DFT results

- ZnO [No. 216], (1 1 0) face, 4.9 Å film: PBE0@PBE calculated band gap 3.90 eV; vs experiment: bulk ZnO (zinc blende, F-43m): band gap = 3.27 eV
- In5N2P2As [No. 119]: DFT-PBEsol lattice constant a 3.944 Å, lattice constant c 27.58 Å, density 5.719 g/cm³, mean distance to the nearest neighbour 2.357 Å, shortest distance between two atoms 2.247 Å